compound & symmetry & case & method & result \\
\hline
BaCd2BeO4 & I-42m & - & hybrid DFT (HSE06) & calculated E$_g$ (direct) 2.60 eV; calculated SOC-corrected band gap 2.52 eV; density 6.58 g/cm^3; formation energy ΔE$_{cp}$ relative to the most competing phases 117 meV atom⁻¹ \\
CsHf2V3O12 & P213 & - & DFT (r2SCAN) & calculated E$_g$ 3.55 eV \\
KSe$_2$Tl & I4/mcm, no. 140 & - & hybrid DFT (HSE06) & calculated E$_g$ 1.97 eV \\
CCa$_3$Zn & Pm$\bar{3}$m, no. 221 & - & DFT (r2SCAN) & shear modulus 28 GPa; modulus of elasticity 69 GPa \\
TaRu3 & Pm-3m & (211) surface & DFT (r2SCAN) & WF 4.42 eV \\
Cs2RbYH5F & I4mm & - & DFT (r2SCAN) & calculated E$_g$ (direct) 3.11 eV \\
LaYPd5Si2 & P4/mmm & - & DFT (r2SCAN) & density 8.46 g/cm^3; formation energy ΔE$_{cp}$ relative to the most competing phases 3 meV atom⁻¹; cohesive energy of the solid 5.16 eV per atom; total density of states (TDOS) at E$_F$ 0.39 per eV per atom \\
MgO$_6$PdTe & P321, no. 150 & - & DFT (r2SCAN) & ΔE$_f$ -1.35 eV per atom \\
calcium metavanadate & Pbcn, no. 60 & - & DFT (r2SCAN) & shear modulus 54 GPa; modulus of elasticity 139 GPa \\
KAlAs2S5 & P1 & - & hybrid DFT (HSE06) & calculated E$_g$ (direct) 2.96 eV; calculated SOC-corrected band gap 2.60 eV \\
BrIrLa & P$\bar{3}$m1, no. 164 & - & DFT (r2SCAN) & magnetic moment per atom 0.00 μB per atom \\
Ba$_2$CuO$_3$ & Immm, no. 71 & - & r2SCAN+rVV10 & shear modulus 42 GPa; modulus of elasticity 110 GPa \\
Cu$_7$OsPd$_{12}$Pt$_{12}$ & Pm$\bar{3}$m, no. 221 & - & revTPSS & volume per atom 14.1 Å^3/atom \\
Sc3MgNi4 & R-3m & - & DFT (r2SCAN) & calculated E$_g$ 0.00 eV \\
GeN$_4$Si$_2$ & R$\bar{3}$, no. 148 & - & hybrid DFT (HSE06) & calculated E$_g$ 5.33 eV \\
O$_{48}$PbSi$_{16}$Ti$_7$ & P2, no. 3 & - & r2SCANh & ΔE$_f$ -3.03 eV per atom \\
BiMnS$_3$SbSe & Cmc2$_1$, no. 36 & - & r2SCAN+rVV10 & density 5.52 g/cm^3; formation energy ΔE$_{cp}$ relative to the most competing phases 16 meV atom⁻¹; cohesive energy of the solid 3.53 eV per atom \\
silicon ditelluride & P2$_1$/c, no. 14 & - & r2SCAN+rVV10 & shear modulus 9 GPa; modulus of elasticity 22 GPa \\
Mg$_3$O$_6$Sc$_2$ & C2/m, no. 12 & - & hybrid DFT (HSE06) & ΔE$_f$ -3.15 eV per atom \\
LaOsReSi$_2$ & I$\bar{4}$m2, no. 119 & - & DFT (r2SCAN) & magnetic moment per atom 0.00 μB per atom \\
RbLaRu4As4 & P4/mmm & - & DFT (r2SCAN) & density 7.28 g/cm^3; formation energy ΔE$_{cp}$ relative to the most competing phases -5 meV atom⁻¹; cohesive energy of the solid 4.82 eV per atom; total density of states (TDOS) at E$_F$ 0.37 per eV per atom \\
ordered Cs$_{0.5}$Rb$_{0.5}$InSbTe & P2$_1$/c, no. 14 & - & r2SCAN+rVV10 & density 4.76 g/cm^3; cohesive energy of the solid 2.84 eV per atom \\
Cu6Sn2SiS9 & C2 & - & the study of doping limits (r2SCAN+rVV10, against HSE06's band edges) & p-type Fermi-level pinning energy above the valence-band maximum -0.28 eV \\
O$_7$Te$_2$Y$_2$ & P2/c, no. 13 & - & DFT (r2SCAN) & static relative permittivity 16.5 \\